DFT results

SCAN gives LaB$_{6}$ in Pm$\bar{3}$m (+1.5% uniaxial strain along [001]) a density of states within about 0.2 eV of the Fermi level of 0.126 states/eV per atom, an energy relative to the unstrained cell of 3.332 meV/atom and a uniaxial stress, positive in tension of 7.138 GPa. GGA-PBEsol predicts that In2GaSb3 in P3m1 (-3% uniaxial strain along [0001], other dimensions held) has a density of states within about 0.2 eV of the Fermi level of 0.037 states/eV per atom, an energy relative to the unstrained cell of 8.417 meV/atom and a uniaxial stress, positive in tension of -2.711 GPa. GGA-PBEsol gives ordered Ta$_{0.5}$Nb$_{0.5}$C in P$\bar{6}$m2 (+0.8% biaxial strain in the (0001) plane) a density of states within about 0.2 eV of the Fermi level of 0.428 states/eV per atom, a mean Fermi velocity of 6.298 10⁵ m/s, an energy relative to the unstrained cell of 2.502 meV/atom and a mean in-plane stress, positive in tension of 4.512 GPa. DFT-LDA gives FePtCo6 in P4/mmm a density of states within about 0.2 eV of the Fermi level of 1.378 states/eV per atom, a spin polarisation near the Fermi level of -40.08 % and a largest spin moment on one atom of 2.388 μB. GGA-PBEsol gives CuPt-ordered In$_{0.5}$Ga$_{0.5}$Sb (-1% biaxial strain in the (11-20) plane) a density of states within about 0.2 eV of the Fermi level of 0.027 states/eV per atom, an energy relative to the unstrained cell of 1.842 meV/atom and a mean in-plane stress, positive in tension of -0.937 GPa. GGA-PBE predicts that ordered Hf$_{0.25}$Ti$_{0.75}$N in P4/mmm (+3% biaxial strain in the (100) plane, other dimensions held) has a density of states within about 0.2 eV of the Fermi level of 0.453 states/eV per atom, an energy relative to the unstrained cell of 32.68 meV/atom and a mean in-plane stress, positive in tension of 16.11 GPa. DFT-LDA predicts that RuNbN$_{2}$ in R$\bar{3}$m has a density of states within about 0.2 eV of the Fermi level of 0.411 states/eV per atom and a mean Fermi velocity of 5.728 10⁵ m/s. GGA-PBEsol predicts that AuAgZn$_{2}$ in Fm$\bar{3}$m (on the lattice of AuCuZn2) has a density of states within about 0.2 eV of the Fermi level of 0.221 states/eV per atom and a mean Fermi velocity of 14.68 10⁵ m/s. GGA-PBE predicts that MnZnTe$_{2}$ in R$\bar{3}$m (+1.6% uniaxial strain along [0001]) has a density of states within about 0.2 eV of the Fermi level of 0.494 states/eV per atom, a mean Fermi velocity of 4.993 10⁵ m/s, a spin polarisation near the Fermi level of 0.97 % and a largest spin moment on one atom of 3.655 μB. WC predicts that FeCoB$_{2}$ in Pmc2$_{1}$ has a density of states within about 0.2 eV of the Fermi level of 0.567 states/eV per atom, a spin polarisation near the Fermi level of -64.75 % and a largest spin moment on one atom of 0.987 μB. AM05 gives Mo in Im-3m a density of states within about 0.2 eV of the Fermi level of 0.615 states/eV per atom, a mean Fermi velocity of 7.942 10⁵ m/s, a shear modulus (Hill average) of 127.6 GPa, a Young's modulus (Hill average) of 333.0 GPa, an elastic constant C11 of 501.4 GPa and an elastic constant C12 of 176.3 GPa. In experiments on it, the shear modulus is 126 GPa (bcc), the Young's modulus is 330 GPa (bcc, 293 K), the C11 is 460 GPa (bcc) and the C12 is 176 GPa (bcc). GGA-PBE gives LaRu2Ge2 in I4/mmm (-1% biaxial strain in the (110) plane) a density of states within about 0.2 eV of the Fermi level of 0.459 states/eV per atom, an energy relative to the unstrained cell of 2.771 meV/atom and a mean in-plane stress, positive in tension of -2.367 GPa. GGA-PBE predicts that Ni$_{4}$AuCuSn$_{2}$ in Amm2 has a density of states within about 0.2 eV of the Fermi level of 0.582 states/eV per atom. LDA (VWN) gives CoAuSn$_{8}$ in C222 (-3% uniaxial strain along [100]) a density of states within about 0.2 eV of the Fermi level of 0.407 states/eV per atom. GGA-PBEsol predicts that PtNiSi$_{2}$ in Pmn2$_{1}$ (-1.2% biaxial strain in the (010) plane) has a density of states within about 0.2 eV of the Fermi level of 0.283 states/eV per atom. GGA-PBE predicts that NbCrSi in P-62m has a density of states within about 0.2 eV of the Fermi level of 0.552 states/eV per atom. GGA-PBE gives MnFe$_{6}$Ni in P4/mmm a density of states within about 0.2 eV of the Fermi level of 1.156 states/eV per atom, a spin polarisation near the Fermi level of -1.15 % and a largest spin moment on one atom of 2.452 μB. PBEsol+SOC gives Ru$_{5}$Pt$_{3}$ in P$\bar{6}$m2 (+2.4% biaxial strain in the (0001) plane) a density of states within about 0.2 eV of the Fermi level of 1.159 states/eV per atom. GGA-PBE predicts that Sr$_{2}$IrO$_{4}$ in I4/mmm (at 4.5 GPa) has a density of states within about 0.2 eV of the Fermi level of 0.527 states/eV per atom. GGA-PBE gives InCuSn$_{2}$ in P$\bar{6}$m2 (on the lattice of AuCuSn2) a density of states within about 0.2 eV of the Fermi level of 0.386 states/eV per atom. r²SCAN gives CaIn$_{2}$Si$_{2}$ in P4mm (-1% biaxial strain in the (001) plane) (remark: doubtful) a density of states within about 0.2 eV of the Fermi level of 0.132 states/eV per atom. r²SCAN gives RuNi$_{2}$Si$_{6}$ in P$\bar{3}$m1 a density of states within about 0.2 eV of the Fermi level of 0.227 states/eV per atom. GGA-PBEsol predicts that Sr2TiRuO6 in P4/mmm (+3% uniaxial strain along [100], other dimensions held) has a density of states within about 0.2 eV of the Fermi level of 0.371 states/eV per atom. SCAN gives YAl$_{3}$Sb$_{4}$ in Pmm2 a density of states within about 0.2 eV of the Fermi level of 0.365 states/eV per atom. BLYP predicts that MnFeIrNi$_{5}$ in Pmm2 has a density of states within about 0.2 eV of the Fermi level of 1.091 states/eV per atom, a spin polarisation near the Fermi level of 1.80 % and a largest spin moment on one atom of 2.973 μB. GGA-PBEsol predicts that TaNbSSe3 in P3m1 has a density of states within about 0.2 eV of the Fermi level of 0.846 states/eV per atom. GGA-PBEsol predicts that BaTiTe$_{3}$ in P6$_{3}$/mmc (+2% biaxial strain in the (0001) plane, other dimensions held) has a density of states within about 0.2 eV of the Fermi level of 0.429 states/eV per atom. PBE+D3(BJ) gives Ti$_{2}$ZrS$_{5}$Se in P3m1 (remark: doubtful) a density of states within about 0.2 eV of the Fermi level of 0.127 states/eV per atom. GGA-PBE gives CaYAl$_{8}$ in Cmmm a density of states within about 0.2 eV of the Fermi level of 0.540 states/eV per atom. GGA-PBE predicts that Hf$_{2}$Ti$_{2}$CN$_{3}$ in Pmm2 (+3.6% shear strain between [010] and [001]) has a density of states within about 0.2 eV of the Fermi level of 0.366 states/eV per atom, an energy relative to the unstrained cell of 6.401 meV/atom and a shear stress of 5.265 GPa. DFT-LDA gives Ta in Im$\bar{3}$m a density of states within about 0.2 eV of the Fermi level of 1.290 states/eV per atom, a mean Fermi velocity of 6.328 10⁵ m/s, a shear modulus (Hill average) of 75.65 GPa, a Young's modulus (Hill average) of 203.9 GPa, an elastic constant C11 of 315.1 GPa and an elastic constant C12 of 176.5 GPa. Experiment gives it a shear modulus of 69.2 GPa (bcc), a Young's modulus of 185 GPa (bcc, 293 K), a C11 of 267 GPa (bcc) and a C12 of 160.9 GPa (bcc, 298 K). GGA-PBE gives ordered Sn$_{0.25}$Si$_{0.75}$ in C2/m (on the lattice of GeSi3) a density of states within about 0.2 eV of the Fermi level of 0.174 states/eV per atom.